Crystal; Space group; Theory; Result
Bi₁₂HfO₂₀; I23; DFT (r2SCAN); "area-averaged γ of the equilibrium crystal shape (ECS) 0.54 J/m^2; equilibrium crystal shape (ECS) flatness 1; equilibrium crystal shape (ECS) elongation 1; equilibrium morphology sphericity 0.97; formation energy ΔEf for a 5 nm crystallite -1.420 eV atom⁻¹"
KAsTeO6; P-31c; DFT (r2SCAN); "area-averaged γ of the equilibrium crystal shape (ECS) 0.57 J/m^2; percentage area of the main crystallographic form in the equilibrium habit 56 %; equilibrium crystal shape (ECS) flatness 1.65; equilibrium crystal shape (ECS) elongation 1; equilibrium morphology sphericity 0.90; formation energy ΔEf for a 5 nm crystallite -1.340 eV atom⁻¹"
InPtTe; Pbca; r2SCAN+rVV10; "area-averaged γ of the equilibrium crystal shape (ECS) 0.99 J/m^2; percentage area of the main crystallographic form in the equilibrium habit 23 %; equilibrium crystal shape (ECS) flatness 1.22; equilibrium crystal shape (ECS) elongation 1.08; equilibrium morphology sphericity 0.95; formation energy ΔEf for a 5 nm crystallite -0.362 eV atom⁻¹"
AcAlO₃; Pm3̄m; DFT (r2SCAN); "area-averaged γ of the equilibrium crystal shape (ECS) 1.57 J/m^2; equilibrium crystal shape (ECS) flatness 1; equilibrium crystal shape (ECS) elongation 1; equilibrium morphology sphericity 0.97; formation energy ΔEf for a 5 nm crystallite -3.457 eV atom⁻¹"